DFT results

polar orthorhombic ZrO$_2$ (space group Pca2_1) with 9.38% of the cations replaced by Al and 9.38% by V, 0 GPa, Zr$_{26}$Al$_3$V$_3$O$_{64}$ quasirandom supercell, single configuration by HSE06 on r²SCAN+rVV10 geometries (remark: not checked against measurements; the polar phase is strongly distorted) -> calculated band gap (counting any defect levels) 3.33 eV
gaseous CF3COMe, name: 1,1,1-trifluoroacetone by binary-encounter-Bethe (BEB) theory on Hartree-Fock orbitals with an ωB97M-V threshold (remark: not checked against measurements) -> k$_{ion}$ (Maxwellian electrons, k$_{BT}$ = 2 eV) 5.4e-17 m³/s, k$_{ion}$ (Maxwellian electrons, k$_{BT}$ = 3 eV) 5.8e-16 m³/s, k$_{ion}$ (Maxwellian electrons, k$_{BT}$ = 5 eV) 5.3e-15 m³/s, k$_{ion}$ (Maxwellian electrons, k$_{BT}$ = 10 eV) 3.9e-14 m³/s
the reaction Ru(dmbd)(CO)3* + O* → Ru(CH3C(CH)C(CH2)CH3)(CO)3* + OH* on Ru(0001) precovered with 7.5 O per nm², 1.59 nm² cell, dmbd: 2,3-dimethylbutadiene by optB88-vdW//rev-vdW-DF2 (remark: the same calculation in rev-vdW-DF2 missed its lab check on clean surfaces' barriers; an adsorbed state may be short-lived) -> activation energy relative to the separately adsorbed reactants 1.41 eV
clean Al(111), Si atom (in C3H9Si; bonded to 3 C, and to Al of the surface) of the adsorbed product of the step SiMe3(NMe2) → SiMe3* + NMe2*, surface coverage 0.91 nm⁻² by RPBE ΔSCF on r²SCAN+rVV10 geometries (remark: not checked against measurements; the product may have lower forms) -> core-level Si 2p3/2 binding-energy shift (relative to Si bonded to N and 3 C in gaseous SiMe3(NMe2), after adding the adsorbate-free surface's work function) -2.48 eV
interstitial F in amorphous In-Ga-Zn oxide (In:Ga:Zn = 3:2:1), at a site where it rests at charge -1 as a fluoride ion, with F bonded to In at 2.14 Å, In at 2.26 Å, Ga at 2.31 Å, Fermi level at the conduction band minimum, against ½F2 by DFT (r2SCAN) (remark: a learned potential made the glass; not checked against measurements; one site in one model) -> formation energy at charge -1 -2.60 eV
monoclinic ZrO2 (P21/c), Os on Zr's site, net spin 1 μB at charge -1 and 0 μB at charge -2 by hybrid DFT (HSE06) (remark: the carrier changes its orbital on the way; such barriers missed their lab check, and real ones can be far lower) -> classical electron capture barrier at charge -1 from the configuration coordinate diagram 0.00 eV, Marcus barrier for electron capture in charge state -1 0.01 eV
InGaZnO$_4$ (amorphous, low density, 4.75 g/cm³), O atom (neighbours Zn at 1.80 Å (which has 3 O), Zn at 1.84 Å (3 O), In at 2.13 Å (6 O); 3.55 Å from the defect) at an O vacancy holding one H (charge +1; as H on metal; the missing O was bonded to 2 In and 1 Zn; nearest metals In at 1.7 Å, In at 2.4 Å, Ga at 3.1 Å, Zn at 3.3 Å and In at 3.6 Å) by HSE06 on r²SCAN geometries (remark: such values missed their lab check; a learned potential made the glass) -> ¹⁷O C_Q 4.16 MHz, asymmetry parameter of the nuclear quadrupole interaction 0.49
CCl$_4$-adsorbed α-cristobalite SiO$_2$ (101) surface, 4.9 single silanol groups/nm², non-dissociative adsorption, θ = 0.61 nm⁻² by HSE06-D3//r²SCAN+rVV10 (remark: the same calculation in r2SCAN+rVV10 missed its lab check) -> adsorption energy (negative if bound) -0.45 eV